[r2SCAN ΔSCF on r2SCAN+rVV10 geometries] CoSi2(111) without adsorbates, its outer trilayer consisting of one Co plane between two Si planes, surface Co atom (bonded to 7 Si, and to Si of the adsorbate; 0.5 Å below the adsorbate-free surface's top heavy atom) beside reacted SiH3(NMe2) (split into C2H8NSi (on Co and Si) and H (on Co and Si)), adsorbed at an areal density of 0.91/nm² (remark: its lab check passed, but had no case like this; other products may be lower): core-level Co 2p3/2 binding-energy shift (relative to the substrate's own line) = 0.23 eV, initial-state part of the Co 2p3/2 shift (relative to the substrate's own line) = 0.27 eV, final-state (screening) part of the Co 2p3/2 shift (relative to the substrate's own line) = -0.04 eV
[RPBE ΔSCF on r2SCAN+rVV10 geometries] adsorbate-free Co(0001), surface Co atom (bonded to 9 Co, and to Si and Cl of the adsorbate; 0.2 Å above the adsorbate-free surface's top heavy atom; one of 3 alike) beside reacted Si2Cl6 (split into Cl3Si2 (on Co) and 3 × Cl (on Co)), adsorbed at an areal density of 1.19/nm² (remark: its lab check passed, but had no case like this; other products may be lower; about the mean of a spin-split line): core-level Co 2p3/2 binding-energy shift (relative to the substrate's own line) = -0.17 eV